RuTi (space group Pm-3m), In migration by the vacancy mechanism, on Ru's site, paired with a vacancy of Ru, rich limits set by the pure elements or spontaneous vacancies, ignoring other compounds | optB86b-vdW on r2SCAN geometries (remark: the same calculation in r2SCAN missed its lab check; a structure wasn't relaxed in its final electronic state; an upper bound; diffusion in real samples may be far faster) | activation energy of diffusion with equilibrium vacancies (Ru-rich) 6.55 eV | activation energy of diffusion with equilibrium vacancies (Ti-rich) 5.03 eV
AlTi2N (space group P63/mmc), vacancy-mediated migration of La, replacing aluminum, with an aluminum-site vacancy as its partner | RPBE on r2SCAN geometries (remark: the same calculation in r2SCAN missed its lab check; diffusion in real samples may be far faster) | activation energy of diffusion with equilibrium vacancies (against bulk Al) 3.03 eV
platinum dialuminide (space group Fm-3m), vacancy-mediated migration of Ta, Al sublattice, paired with V_Al, rich limits at the elemental references or the onset of spontaneous vacancy formation, other compounds not considered | optB86b-vdW on r2SCAN geometries (remark: the same calculation in r2SCAN missed its lab check; diffusion in real samples may be far faster) | activation energy of diffusion with equilibrium vacancies (Pt-rich) 2.22 eV | activation energy of diffusion with equilibrium vacancies (Al-rich) 3.54 eV
RhSi (space group Pnma), Re migration by the vacancy mechanism, on Rh's site, paired with a vacancy of Rh, axes b < a < c, rich limits set by the pure elements or spontaneous vacancies, ignoring other compounds | PBEsol on r2SCAN geometries (remark: the same calculation in r2SCAN missed its lab check; diffusion in real samples may be far faster) | activation energy of diffusion with equilibrium vacancies (Rh-rich) 5.65 eV | activation energy of diffusion with equilibrium vacancies (Si-rich) 3.88 eV
Ta2N (space group P-31m), Os migration by the vacancy mechanism, on Ta's site, paired with a vacancy of Ta, rich limits set by the pure elements or spontaneous vacancies, ignoring other compounds | r2SCAN meta-GGA (remark: this method missed its lab check; diffusion in real samples may be far faster) | activation energy of diffusion with equilibrium vacancies (Ta-rich) 5.32 eV | activation energy of diffusion with equilibrium vacancies (N-rich) 3.78 eV
pentatitanium trisilicide (space group P63/mcm), vacancy-mediated migration of Be, Ti sublattice, paired with V_Ti, rich limits at the elemental references or the onset of spontaneous vacancy formation, other compounds not considered | PBEsol on r2SCAN geometries (remark: the same calculation in r2SCAN missed its lab check; an upper bound; diffusion in real samples may be far faster) | activation energy of diffusion with equilibrium vacancies (Ti-rich) 5.40 eV | activation energy of diffusion with equilibrium vacancies (Si-rich) 4.05 eV
molybdenum monocarbide (space group P-6m2), vacancy-mediated migration of Mn, Mo sublattice, paired with V_Mo, rich limits at the elemental references or the onset of spontaneous vacancy formation, other compounds not considered | RPBE on r2SCAN geometries (remark: the same calculation in r2SCAN missed its lab check; diffusion in real samples may be far faster) | activation energy of diffusion with equilibrium vacancies (Mo-rich) 8.45 eV | activation energy of diffusion with equilibrium vacancies (C-rich) 8.08 eV
hafnium carbide (space group Fm-3m), vacancy-mediated migration of In, C sublattice, paired with V_C, rich limits at the elemental references or the onset of spontaneous vacancy formation, other compounds not considered | r2SCAN meta-GGA (remark: this method missed its lab check; diffusion in real samples may be far faster) | activation energy of diffusion with equilibrium vacancies (Hf-rich) 3.63 eV | activation energy of diffusion with equilibrium vacancies (C-rich) 5.07 eV
RhAl (space group Pm-3m), Re migration by the vacancy mechanism, on Rh's site, paired with a vacancy of Rh, rich limits set by the pure elements or spontaneous vacancies, ignoring other compounds | r2SCAN meta-GGA (remark: this method missed its lab check; diffusion in real samples may be far faster) | activation energy of diffusion with equilibrium vacancies (Rh-rich) 6.49 eV | activation energy of diffusion with equilibrium vacancies (Al-rich) 4.71 eV
ruthenium aluminide (space group Pm-3m), vacancy-mediated migration of Be, Al sublattice, paired with V_Al, rich limits at the elemental references or the onset of spontaneous vacancy formation, other compounds not considered | PBEsol on r2SCAN geometries (remark: the same calculation in r2SCAN missed its lab check; an upper bound; the vacancy wasn't relaxed in its final electronic state; diffusion in real samples may be far faster) | activation energy of diffusion with equilibrium vacancies (Ru-rich) 5.60 eV | activation energy of diffusion with equilibrium vacancies (Al-rich) 6.85 eV
molybdenum phosphide (space group P-6m2), vacancy-mediated migration of Fe, P sublattice, paired with V_P, rich limits at the elemental references or the onset of spontaneous vacancy formation, other compounds not considered | optB86b-vdW on r2SCAN geometries (remark: the same calculation in r2SCAN missed its lab check; an upper bound; diffusion in real samples may be far faster) | activation energy of diffusion with equilibrium vacancies (Mo-rich) 3.57 eV | activation energy of diffusion with equilibrium vacancies (P-rich) 4.94 eV
ScAl (space group Pm-3m), Au migration by the vacancy mechanism, on Al's site, paired with a vacancy of Al, rich limits set by the pure elements or spontaneous vacancies, ignoring other compounds | RPBE on r2SCAN geometries (remark: the same calculation in r2SCAN missed its lab check; the whole cell distorts, so it may depend on the cell's size; an upper bound; diffusion in real samples may be far faster) | activation energy of diffusion with equilibrium vacancies (Sc-rich) 2.65 eV | activation energy of diffusion with equilibrium vacancies (Al-rich) 3.51 eV
AlOs (space group Pm-3m), vacancy-mediated migration of Ag, Os sublattice, paired with V_Os, rich limits at the elemental references or the onset of spontaneous vacancy formation, other compounds not considered | RPBE on r2SCAN geometries (remark: the same calculation in r2SCAN missed its lab check; an upper bound; diffusion in real samples may be far faster) | activation energy of diffusion with equilibrium vacancies (Os-rich) 3.89 eV | activation energy of diffusion with equilibrium vacancies (Al-rich) 3.16 eV
ZrB2 (space group P6/mmm), V migration by the vacancy mechanism, on Zr's site, paired with a vacancy of Zr, rich limits set by the pure elements or spontaneous vacancies, ignoring other compounds | optB86b-vdW on r2SCAN geometries (remark: the same calculation in r2SCAN missed its lab check; may not be converged with the cell's size; diffusion in real samples may be far faster) | activation energy of diffusion with equilibrium vacancies (Zr-rich) 10.59 eV | activation energy of diffusion with equilibrium vacancies (B-rich) 7.43 eV
W (space group Pm-3n), Os migration by the vacancy mechanism, on W's site, paired with a vacancy of W | optB86b-vdW on r2SCAN geometries (remark: the same calculation in r2SCAN missed its lab check on differences between solutes) | activation energy of diffusion with equilibrium vacancies 6.76 eV | activation energy of diffusion at a fixed vacancy concentration 3.15 eV
TaN (space group P-62m), Y migration by the vacancy mechanism, on Ta's site, paired with a vacancy of Ta, rich limits set by the pure elements or spontaneous vacancies, ignoring other compounds | r2SCAN meta-GGA (remark: this method missed its lab check; may not be converged with the cell's size; diffusion in real samples may be far faster) | activation energy of diffusion with equilibrium vacancies (Ta-rich) 6.73 eV | activation energy of diffusion with equilibrium vacancies (N-rich) 4.03 eV
aluminum (space group Fm-3m), vacancy-mediated migration of K, replacing aluminum, with an aluminum-site vacancy as its partner | r2SCAN meta-GGA (remark: this method missed its lab check on differences between solutes) | activation energy of diffusion with equilibrium vacancies 0.87 eV | activation energy of diffusion at a fixed vacancy concentration 0.13 eV
Ta2C (space group P-3m1), Ti migration by the vacancy mechanism, on Ta's site, paired with a vacancy of Ta, rich limits set by the pure elements or spontaneous vacancies, ignoring other compounds | PBEsol on r2SCAN geometries (remark: the same calculation in r2SCAN missed its lab check; diffusion in real samples may be far faster) | activation energy of diffusion with equilibrium vacancies (Ta-rich) 8.90 eV | activation energy of diffusion with equilibrium vacancies (C-rich) 7.90 eV
zirconium (space group P63/mmc), vacancy-mediated migration of Ge, replacing zirconium, with a zirconium-site vacancy as its partner | PBEsol on r2SCAN geometries (remark: the same calculation in r2SCAN missed its lab check on differences between solutes) | activation energy of diffusion with equilibrium vacancies 3.13 eV | activation energy of diffusion at a fixed vacancy concentration 0.96 eV
ruthenium monosilicide (space group Pm-3m), vacancy-mediated migration of Sn, Si sublattice, paired with V_Si, rich limits at the elemental references or the onset of spontaneous vacancy formation, other compounds not considered | PBEsol on r2SCAN geometries (remark: the same calculation in r2SCAN missed its lab check; diffusion in real samples may be far faster) | activation energy of diffusion with equilibrium vacancies (Ru-rich) 2.23 eV | activation energy of diffusion with equilibrium vacancies (Si-rich) 3.15 eV
molybdenum mononitride (space group Pnma), vacancy-mediated migration of Sn, replacing molybdenum, paired with a molybdenum vacancy, axes b < c < a, rich limits from the pure elements or spontaneous vacancy formation, competing compounds not considered | PBEsol on r2SCAN geometries (remark: the same calculation in r2SCAN missed its lab check; the perfect host can distort, which makes this less sure; a structure wasn't relaxed in its final electronic state; diffusion in real samples may be far faster) | activation energy of diffusion with equilibrium vacancies (Mo-rich) 3.28 eV | activation energy of diffusion with equilibrium vacancies (N-rich) 2.21 eV
diniobium nitride (space group P-31m), vacancy-mediated migration of Pd, Nb sublattice, paired with V_Nb, rich limits at the elemental references or the onset of spontaneous vacancy formation, other compounds not considered | PBEsol on r2SCAN geometries (remark: the same calculation in r2SCAN missed its lab check; diffusion in real samples may be far faster) | activation energy of diffusion with equilibrium vacancies (Nb-rich) 6.02 eV | activation energy of diffusion with equilibrium vacancies (N-rich) 4.41 eV
niobium nitride (space group P-6m2), vacancy-mediated migration of In, Nb sublattice, paired with V_Nb, rich limits at the elemental references or the onset of spontaneous vacancy formation, other compounds not considered | optB86b-vdW on r2SCAN geometries (remark: the same calculation in r2SCAN missed its lab check; diffusion in real samples may be far faster) | activation energy of diffusion with equilibrium vacancies (Nb-rich) 6.33 eV | activation energy of diffusion with equilibrium vacancies (N-rich) 3.66 eV
titanium silicon carbide (space group P63/mmc), vacancy-mediated migration of Nb, replacing silicon, with a silicon-site vacancy as its partner | PBEsol on r2SCAN geometries (remark: the same calculation in r2SCAN missed its lab check; diffusion in real samples may be far faster) | activation energy of diffusion with equilibrium vacancies (against bulk Si) 3.50 eV
hafnium nitride (space group Fm-3m), vacancy-mediated migration of Sb, Hf sublattice, paired with V_Hf, rich limits at the elemental references or the onset of spontaneous vacancy formation, other compounds not considered | r2SCAN meta-GGA (remark: this method missed its lab check; diffusion in real samples may be far faster) | activation energy of diffusion with equilibrium vacancies (Hf-rich) 4.79 eV | activation energy of diffusion with equilibrium vacancies (N-rich) 3.90 eV
titanium monosilicide (space group Pnma), vacancy-mediated migration of Ir, replacing silicon, paired with a silicon vacancy, axes b < c < a, rich limits from the pure elements or spontaneous vacancy formation, competing compounds not considered | r2SCAN meta-GGA (remark: this method missed its lab check; an upper bound; diffusion in real samples may be far faster) | activation energy of diffusion with equilibrium vacancies (Ti-rich) 3.77 eV | activation energy of diffusion with equilibrium vacancies (Si-rich) 5.37 eV
dititanium nitride (space group P42/mnm), vacancy-mediated migration of Hf, Ti sublattice, paired with V_Ti, rich limits at the elemental references or the onset of spontaneous vacancy formation, other compounds not considered | RPBE on r2SCAN geometries (remark: the same calculation in r2SCAN missed its lab check; diffusion in real samples may be far faster) | activation energy of diffusion with equilibrium vacancies (Ti-rich) 5.58 eV | activation energy of diffusion with equilibrium vacancies (N-rich) 3.80 eV
Al3Ru2 (space group I4/mmm), vacancy-mediated migration of Fe, Al sublattice, paired with V_Al, rich limits at the elemental references or the onset of spontaneous vacancy formation, other compounds not considered | optB86b-vdW on r2SCAN geometries (remark: the same calculation in r2SCAN missed its lab check; an upper bound; diffusion in real samples may be far faster) | activation energy of diffusion with equilibrium vacancies (Ru-rich) 2.53 eV | activation energy of diffusion with equilibrium vacancies (Al-rich) 3.65 eV